Simulation summary

## rhombohedral Mg4Cd4O(O2)F12 (R3m), (11-20) surface
r²SCAN+rVV10 results
surface energy per unit area: 0.85 J/m2

## triclinic Li3CuGa4Si8O24 (P1), (110) surface
r²SCAN results
surface energy per unit area: 0.83 J/m2

## rhombohedral NaSc(CO3)2 (R-3), (0001) surface
r²SCAN results
remark: may be polar
surface energy per unit area: 1.19 J/m2

## triclinic MoAs2S (P-1), (101) surface
r²SCAN+rVV10 results
surface energy per unit area: 0.67 J/m2

## orthorhombic Ni2Pd4Pt3 (Cmmm), (191) surface
r²SCAN results
surface energy per unit area: 1.68 J/m2

## tetragonal BaCa7Te8F48 (I4mm), (110) surface
r²SCAN results
remark: perhaps lowered by a distortion
surface energy per unit area: 0.20 J/m2

## Pt8Cu7In3 (Cmmm), (331) surface
r²SCAN+rVV10 results
surface energy per unit area: 1.72 J/m2

## YCoGe2 (Cmcm), (131) surface, no spin
r²SCAN results
surface energy per unit area: 1.22 J/m2

## MoSi2-type Au2Al, (211) surface
r²SCAN results
surface energy per unit area: 0.95 J/m2

## tetragonal TlNbO3 (thallium niobate) (P4mm), (001) surface
r²SCAN results
surface energy per unit area: 0.27 J/m2

## orthorhombic YF3 (Pnma), (101) surface
r²SCAN results
surface energy per unit area: 0.65 J/m2

## orthorhombic Nd11Ni4In9 (Cmmm), (010) surface, NM calculation
r²SCAN results
surface energy per unit area: 1.15 J/m2

## tetragonal ScIn3(PO4)4 (P-4m2), (210) surface
r²SCAN results
surface energy per unit area: 0.90 J/m2

## hexagonal LuAlO3 (LuAP) (P63/mmc), (10-11) surface
r²SCAN results
surface energy per unit area: 1.36 J/m2

## rhombohedral Ca4Sn3Te7 (R-3m), (01-18) surface
r²SCAN+rVV10 results
surface energy per unit area: 0.48 J/m2

## tetragonal Pt5AlSi (P4/mmm), (111) surface
r²SCAN results
surface energy per unit area: 1.90 J/m2